Simulation summary

MACE-MPA-0+D3(BJ) (machine-learned potential) gives As$_2$Ba$_3$In$_2$P$_2$ (space group C2) a bulk modulus B of 44 GPa.
PET-MAD-S 1.6 (machine-learned potential) predicts that Mg$_2$S$_3$TeZn$_2$ (space group P3m1) (P = 6 GPa) has a wavenumber of the lowest-lying optical phonon at the Brillouin zone centre (negative if imaginary) of 27.94 1/cm.
PBEsol+D3(BJ) gives AgLaLi$_2$P$_2$ (space group P$\bar{3}$m1) (uniaxial strain ∥ [0001]: -1.5%) a strain-induced change in total energy of 1.649 meV atom⁻¹ and a σ$_{uniaxial}$ (tensile > 0) of -2.161 GPa.
GGA-PBEsol predicts that FO$_2$PbSb (space group P2$_1$/m) has a ρ of 6.978 g/cm³, an average nearest-neighbor distance of 2.146 Å, an a-axis lattice constant of 5.972 Å, a unit-cell parameter b of 4.168 Å, an angle β between the conventional lattice vectors a and c of 90.24 deg and a ⟨d$_{NN}$⟩ (Sb site, 4-fold coordination) of 2.101 Å.